When a (100)-oriented surface of In₄AlAs₂Sb₃ (#44) (d_slab = 6.6 Å) is calculated with HSE06, the IP is 4.97 eV. When Se_Br (next to 1 Fe) in Cs₃FeBr₅ (#140) (substituted fraction x = 1/20) is calculated with B3LYP, the theoretical largest eigenvalue gap in the neighborhood of the Fermi level is 2.822 eV, the theoretical gap between the highest occupied and lowest unoccupied levels is 2.822 eV, the total magnetization of the cell is 17 μB and the max. atomic spin moment m_s is 3.735 μB. When neutral Hfᵢ in Hf₆PdAs₂ (#157) (27 atoms per supercell) is calculated with r²SCAN+rVV10, the density of electronic states g(E) within roughly 0.4 eV on either side of the Fermi level is 0.620 states/eV per atom. When a (001)-oriented surface of Ba₃Au₂Ge₄ (#12) (d_slab = 9.0 Å) is calculated with r2SCAN, the theoretical band gap is 0.00 eV.